Simulation summary

At the PBEsol level, the (110) surface of CaLaZnIn (F-43m) (8.0 Å film) shows a surface energy of 0.82 J/m2.